{"formula": "the aqueous conversion of [Ni(H3SiO4)(OH)(H2O)4] (octahedral, triplet, ligand bound by 1 O, protonated at O ×3) to [Ni(H3SiO4)(OH)(H2O)3] (square pyramidal, triplet, ligand bound by 1 O, protonated at O ×3)", "case": "balanced by liquid water; ligand, in any protonation state: silicate", "xc": "PBE0-D3(BJ)/SMD//B3LYP-D4 with no outer waters", "remark": "not checked against measurements", "standard ΔG at 25 °C [kJ mol⁻¹]": 15.9}
{"formula": "the aqueous conversion of [In(NH2OH)(OH)(H2O)4]²⁺ (octahedral, singlet, ligand bound by 1 O on N, protonated at amine N) to [In(NH2OH)(OH)(H2O)5]²⁺ (pentagonal bipyramidal, singlet, ligand bound by 1 amine N, protonated at O on N)", "case": "balanced by liquid water; ligand, in any protonation state: hydroxylamine", "xc": "LC-ωPBE-D3(BJ)/SMD//B3LYP-D4 with no outer waters", "remark": "not checked against measurements", "standard ΔG at 25 °C [kJ mol⁻¹]": 31.8}
{"formula": "aqueous conversion of [Hg(C2H3O2)(H2O)3]⁺ (tetrahedral, singlet, ligand bound by 1 carboxyl O) to [Hg(C2H3O2)(H2O)5]⁺ (octahedral, singlet, ligand bound by 1 carboxyl O)", "case": "balanced by liquid water; ligand, in any protonation state: acetate", "xc": "ωB97M-V/SMD//B3LYP-D4 with 12 explicit outer waters and a learned potential's vibrations", "remark": "not checked against measurements; unsure by about 10 kJ/mol; a structure keeps a stray imaginary mode", "standard ΔG at 25 °C [kJ mol⁻¹]": 5.0}
{"formula": "aqueous conversion of [Ta(C6H6O7)(OH)3(H2O)] (octahedral, singlet, ligand bound by 1 alcohol O and 1 carboxyl O, protonated at carboxyl O ×2) to [Ta(C6H6O7)(OH)3] (octahedral, singlet, ligand bound by 1 alcohol O and 2 carboxyl O, protonated at carboxyl O ×2)", "case": "balanced by liquid water; ligand, in any protonation state: citrate", "xc": "ωB97M-V/SMD//B3LYP-D4 with 12 explicit outer waters and a learned potential's vibrations", "remark": "not checked against measurements; unsure by about 10 kJ/mol", "standard ΔG at 25 °C [kJ mol⁻¹]": 5.0}
{"formula": "aqueous conversion of [Hg(NO3)(H2O)5]⁺ (octahedral, singlet, ligand bound by 1 O) to [Hg(NO3)(H2O)3]⁺ (trigonal bipyramidal, singlet, ligand bound by 2 O)", "case": "balanced by liquid water; ligand, in any protonation state: nitrate", "xc": "ωB97M-V/SMD//B3LYP-D4 with no outer waters", "remark": "not checked against measurements", "standard ΔG at 25 °C [kJ mol⁻¹]": -0.3}
{"formula": "aqueous conversion of [Ni(C7H4O3)(H2O)4] (octahedral, triplet, ligand bound by 1 carboxyl O and 1 phenolic O) to [Ni(C7H4O3)(H2O)3] (square pyramidal, triplet, ligand bound by 1 carboxyl O and 1 phenolic O)", "case": "balanced by liquid water; ligand, in any protonation state: salicylate", "xc": "r2SCAN-D4/SMD//B3LYP-D4 with no outer waters", "remark": "not checked against measurements", "standard ΔG at 25 °C [kJ mol⁻¹]": 19.8}
{"formula": "aqueous conversion of [Ba(NO3)(H2O)8]⁺ (distorted capped square antiprismatic, singlet, ligand bound by 1 O) to [Ba(NO3)(H2O)6]⁺ (dodecahedral, singlet, ligand bound by 2 O)", "case": "balanced by liquid water; ligand, in any protonation state: nitrate", "xc": "PBE0-D3(BJ)/SMD//B3LYP-D4 with no outer waters", "remark": "not checked against measurements", "standard ΔG at 25 °C [kJ mol⁻¹]": -15.5}
{"formula": "the aqueous conversion of [Mo(OH)4(H2O)2] (distorted octahedral, triplet) to [MoO(OH)2(H2O)2] (square pyramidal, singlet)", "case": "balanced by liquid water", "xc": "LC-ωPBE-D3(BJ)/SMD//B3LYP-D4 with no outer waters", "remark": "not checked against measurements", "standard ΔG at 25 °C [kJ mol⁻¹]": 31.9}
{"formula": "aqueous conversion of [Hg(C3H4N2)(OH)(H2O)2]⁺ (seesaw, singlet, ligand bound by 1 ring N, protonated at ring N) to [Hg(C3H4N2)(OH)(H2O)]⁺ (T-shaped, singlet, ligand bound by 1 ring N, protonated at ring N)", "case": "balanced by liquid water; ligand, in any protonation state: imidazole", "xc": "ωB97M-V/SMD//B3LYP-D4 with 12 explicit outer waters and a learned potential's vibrations", "remark": "not checked against measurements; unsure by about 10 kJ/mol", "standard ΔG at 25 °C [kJ mol⁻¹]": 8.0}
{"formula": "the aqueous conversion of [TiOF2(OH)2]²⁻ (distorted square pyramidal, singlet) to [TiF2(OH)4]²⁻ (octahedral, singlet)", "case": "balanced by liquid water", "xc": "PBE0-D3(BJ)/SMD//B3LYP-D4 with no outer waters", "remark": "not checked against measurements", "standard ΔG at 25 °C [kJ mol⁻¹]": 23.0}
{"formula": "aqueous conversion of [Mn(C2H2N3)(H2O)5]⁺ (octahedral, sextet, ligand bound by 1 ring N) to [Mn(C2H2N3)(H2O)4]⁺ (trigonal bipyramidal, sextet, ligand bound by 1 ring N)", "case": "balanced by liquid water; ligand, in any protonation state: 1,2,4-triazole", "xc": "PBE0-D3(BJ)/SMD//B3LYP-D4 with no outer waters", "remark": "not checked against measurements", "standard ΔG at 25 °C [kJ mol⁻¹]": 8.2}
{"formula": "aqueous conversion of [Co(NO3)(H2O)5]²⁺ (octahedral, singlet, ligand bound by 1 O) to [Co(NO3)(H2O)5]²⁺ (pentagonal bipyramidal, quintet, ligand bound by 2 O)", "case": "ligand, in any protonation state: nitrate", "xc": "r2SCAN-D4/SMD//B3LYP-D4 with no outer waters", "remark": "not checked against measurements", "standard ΔG at 25 °C [kJ mol⁻¹]": 30.3}
{"formula": "aqueous conversion of [Pb(C6H4O2)(H2O)2] (distorted seesaw, singlet, ligand bound by 2 phenolic O) to [Pb(C6H4O2)(H2O)] (trigonal pyramidal, singlet, ligand bound by 2 phenolic O)", "case": "balanced by liquid water; ligand, in any protonation state: catecholate", "xc": "r2SCAN-D4/SMD//B3LYP-D4 with no outer waters", "remark": "not checked against measurements", "standard ΔG at 25 °C [kJ mol⁻¹]": -3.7}
{"formula": "aqueous conversion of [Au(C2H5NO2)(OH)(H2O)2]²⁺ (square planar, singlet, ligand bound by 1 amine N, protonated at carboxyl O) to [Au(C2H4NO2)(H2O)2]²⁺ (square planar, singlet, ligand bound by 1 amine N and 1 carboxyl O)", "case": "balanced by liquid water; ligand, in any protonation state: glycinate", "xc": "r2SCAN-D4/SMD//B3LYP-D4 with no outer waters", "remark": "not checked against measurements", "standard ΔG at 25 °C [kJ mol⁻¹]": -14.8}
{"formula": "aqueous conversion of [Hf(C2H3O2)(OH)(H2O)4]²⁺ (pentagonal bipyramidal, singlet, ligand bound by 2 carboxyl O) to [Hf(C2H3O2)(OH)(H2O)5]²⁺ (dodecahedral, singlet, ligand bound by 2 carboxyl O)", "case": "balanced by liquid water; ligand, in any protonation state: acetate", "xc": "LC-ωPBE-D3(BJ)/SMD//B3LYP-D4 with no outer waters", "remark": "not checked against measurements", "standard ΔG at 25 °C [kJ mol⁻¹]": 13.8}
{"formula": "the aqueous conversion of [Cu(NH3)(OH)(H2O)3]⁺ (square pyramidal, doublet) to [Cu(NH3)(OH)(H2O)2]⁺ (square planar, doublet)", "case": "balanced by liquid water", "xc": "r2SCAN-D4/SMD//B3LYP-D4 with no outer waters", "remark": "not checked against measurements", "standard ΔG at 25 °C [kJ mol⁻¹]": 2.9}